Calculated properties

ZrNi₅ [P6/mmm] by r2SCAN => width of hyperbolic range 0.00 eV, mean interband ε2 from 800 to 2500 nm 59